| crystal | system | functional | remark | result |
|---|---|---|---|---|
| interstitial H near the interface of amorphous HfO2 on amorphous InGa3Zn2O8 | 3.8 Å into the amorphous HfO2 from interface 2, bonded to 1 O at charge +1, bonded to 3 Hf at charge -1 | HISS | one site in one model; a metastable level in HSE06; includes a wider rearrangement of the stack; the same calculation in HSE06 missed its lab check | transition level above valence band of amorphous InGa3Zn2O8 (0/-1) 2.40 eV |
| oxygen vacancy near the a-Al2O3/a-InGa3Zn2O8 interface | layer: amorphous InGa3Zn2O8, distance from interface 2: 5.0 Å, bonded atoms: 2 Ga + 2 Zn | TASK | one site in one model; a metastable level in HSE06; the same calculation in HSE06 missed its lab check | transition level above valence band of amorphous InGa3Zn2O8 (+1/0) 1.61 eV |